{"compound": "TaNb2Os4Ir", "space_group": "P2/m", "system": "ion: Os, by: vacancy, directions: 1", "method": "a learned potential (on structures that it relaxed and DFT didn't)", "Os vacancy migration barrier from a machine-learned potential [eV]": 2.55}